{"compound": "divanadium nitride (V₂N)", "space_group": "I4₁/amd", "method": "SevenNet-l3i5 (machine-learned potential)", "formation energy [eV/atom]": -0.92, "experimental value": "V2N (P-31m): formation enthalpy -264.5 kJ/mol (298 K)"}
{"compound": "ordered Hg₀.₅Zn₀.₅Se", "space_group": "P3m1", "method": "PBEsol", "formation energy [eV/atom]": -0.40}
{"compound": "ordered Ga₀.₆₂₅Al₀.₃₇₅P₀.₅As₀.₅", "space_group": "R3m", "method": "MACE-MPA-0 (machine-learned potential)", "formation energy [eV/atom]": -0.45}
{"compound": "hexagonal La2O3", "space_group": "P-3m1", "method": "SevenNet-l3i5+D3(BJ) (machine-learned potential)", "formation energy [eV/atom]": -3.52, "experimental value": "formation enthalpy -428.7 kcal/mol (hexagonal, 298.15 K)"}
{"compound": "platinum dibismuthide (PtBi₂)", "space_group": "P3̄m1", "system": "started as C2/m", "method": "LDA", "formation energy [eV/atom]": -0.21}
{"compound": "RuMoN₂", "space_group": "R3̄m", "method": "PET-MAD-S 1.6 (machine-learned potential)", "formation energy [eV/atom]": 0.24}
{"compound": "ordered Sn₀.₅Ge₀.₅", "space_group": "P6₃mc", "method": "rev-vdW-DF2", "formation energy [eV/atom]": 0.06}
{"compound": "GeWO5", "space_group": "I4mm", "method": "PW91", "remark": "doubtful: it includes the strain energy of another functional's geometry", "formation energy [eV/atom]": -1.80}
{"compound": "PbBi₂S₂Te₂", "space_group": "I4̄m2", "method": "PBEsol", "remark": "doubtful: it includes the strain energy of another functional's geometry", "formation energy [eV/atom]": -0.13}
{"compound": "NaBaGaF6", "space_group": "P312", "method": "r2SCAN+D3(BJ)", "remark": "doubtful: it includes the strain energy of another functional's geometry", "formation energy [eV/atom]": -3.38}
{"compound": "SnGeSb4Se8", "space_group": "R-3m", "method": "LDA", "remark": "doubtful: it includes the strain energy of another functional's geometry", "formation energy [eV/atom]": -0.24}
{"compound": "lanthanum titanium trioxide (LaTiO₃)", "space_group": "P3m1", "method": "PBEsol", "formation energy [eV/atom]": -2.95}